{"formula": "Mn2Au3Cu", "sg": "P4/mmm", "xc": "BEEF-vdW", "average DOS within approximately ±0.4 eV of the Fermi level [states/eV per atom]": 0.508, "maximum local spin moment [μ_B]": 3.984}